Computed values

Formula & Symmetry & Functional & Work function [eV] \\
\hline
CsLa4Zn2GeAsO5 (001) surface & No. 10 & DFT-r2SCAN & 1.69 \\